B5PAs3Sb in R3m, (11-20) surface, 3.4 Å film; LDA; valence band maximum below the vacuum level: 5.55 eV
PdCrO4 in I41md, (110) surface, 4.5 Å film; r²SCAN+rVV10; valence band maximum below the vacuum level: 7.07 eV
SrTiF6 in R-3m, (11-20) surface, 3.6 Å film; r2SCAN; valence band maximum below the vacuum level: 9.64 eV
TeSe2, 2D sheet; r2SCAN; valence band maximum below the vacuum level: 5.77 eV
Sc4N2Se3 (010) surface in C2/m, 7.3 Å film; r2SCAN; valence band maximum below the vacuum level: 5.03 eV
SrLaAgSe3 (001) surface in P2_1/m, 9.7 Å film; HISS+SOC; valence band maximum below the vacuum level: 5.57 eV
Sr2ZnNBi in P21/m, (010) surface, 4.2 Å film; r²SCAN+D3(BJ)-ATM; valence band maximum below the vacuum level: 2.50 eV
SrAg2Te2 in C2/c, (001) surface, 13.5 Å film; r²SCAN+D3(BJ)-ATM; valence band maximum below the vacuum level: 4.76 eV